Ta₂WTi₂C₅ (R3̄m), Vac_Ti× defect, 40-atom cell by DFT-PBEsol -> density of electronic states g(E) within roughly 0.4 eV on either side of the Fermi level 0.312 states/eV per atom
Al₂Ga₄Ag₂Mg₃ (P3̄m1) by BEEF-vdW -> density of electronic states g(E) within roughly 0.4 eV on either side of the Fermi level 0.295 states/eV per atom
CrMo₃ (Pm3̄n) by r2SCAN-L -> density of electronic states g(E) within roughly 0.4 eV on either side of the Fermi level 0.765 states/eV per atom
RuNb₄ (C2/m) by rVV10 -> density of electronic states g(E) within roughly 0.4 eV on either side of the Fermi level 0.692 states/eV per atom
NiCeAs (P6̄m2), Vac_Ce× defect, 24-atom cell by DFT-PBEsol -> density of electronic states g(E) within roughly 0.4 eV on either side of the Fermi level 2.502 states/eV per atom, spin polarisation of the electronic states near the Fermi level 33.34 %, total spin moment per cell 2.762 μ_B, largest atomic spin magnetic moment 0.404 μ_B
Rh₆MnSiAs₃ (P6̄m2), As_Rh× defect (4-fold site), 33-atom cell by r2SCAN+rVV10 -> density of electronic states g(E) within roughly 0.4 eV on either side of the Fermi level 0.451 states/eV per atom, spin polarisation of the electronic states near the Fermi level -6.41 %, total spin moment per cell 13.66 μ_B, largest atomic spin magnetic moment 4.483 μ_B
V₄W₂O₁₁N (Cm) by DFT-PBEsol -> density of electronic states g(E) within roughly 0.4 eV on either side of the Fermi level 0.517 states/eV per atom, spin polarisation of the electronic states near the Fermi level 57.22 %, largest atomic spin magnetic moment 1.260 μ_B
Co4SnSb12 (Im-3), Rh substituting for Co, 1 in 8 by vdW-DF3-opt2 -> density of electronic states g(E) within roughly 0.4 eV on either side of the Fermi level 0.360 states/eV per atom
IrRu₅V₂ (Amm2), Va_Ir× defect, 32-atom cell by DFT-HSE06 -> density of electronic states g(E) within roughly 0.4 eV on either side of the Fermi level 0.813 states/eV per atom
Zn₃NbZr₄ (P4/mmm) by DFT-r2SCAN -> density of electronic states g(E) within roughly 0.4 eV on either side of the Fermi level 0.835 states/eV per atom, isotropic shear modulus μ (Hill approximation) 38.07 GPa, Young's modulus (Voigt–Reuss–Hill average) 102.6 GPa, elastic stiffness c11 139.2 GPa, elastic stiffness c12 114.6 GPa, elastic stiffness c13 92.84 GPa
Zr2Pd9Ge (P4/mmm), neutral Ge-on-Pd antisite (site 2 of 4), 24-atom cell by DFT-PBEsol -> density of electronic states g(E) within roughly 0.4 eV on either side of the Fermi level 0.495 states/eV per atom
AgAuTiMg (F4̄3m), Ni_Ag defect, 1 in 8 by DFT-r2SCAN -> density of electronic states g(E) within roughly 0.4 eV on either side of the Fermi level 0.601 states/eV per atom
V₁₀TiHf (C2/m) by LDA (VWN) -> density of electronic states g(E) within roughly 0.4 eV on either side of the Fermi level 1.610 states/eV per atom
RhCa₃ (Pnma) by DFT-PBEsol -> density of electronic states g(E) within roughly 0.4 eV on either side of the Fermi level 0.560 states/eV per atom
CoFe₂ (P3̄m1) by DFT-r2SCAN -> density of electronic states g(E) within roughly 0.4 eV on either side of the Fermi level 0.437 states/eV per atom, spin polarisation of the electronic states near the Fermi level -41.64 %, isotropic shear modulus μ (Hill approximation) 102.1 GPa, Young's modulus (Voigt–Reuss–Hill average) 260.7 GPa, elastic stiffness c11 355.2 GPa, elastic stiffness c12 123.3 GPa
PrLiIn5 (P4/mmm) by DFT-HSE06 -> density of electronic states g(E) within roughly 0.4 eV on either side of the Fermi level 0.331 states/eV per atom, spin polarisation of the electronic states near the Fermi level -2.64 %, largest atomic spin magnetic moment 2.031 μ_B